Formula; Symmetry; Functional; Remark; E_mix (ref. ScInN₂ and ScGaN₂, both P2/m) [meV atom⁻¹]
Sc₃InGa₂N₆; P2/m, #10; PBE0; doubtful: it includes the strain energy of another functional's geometry; 31.45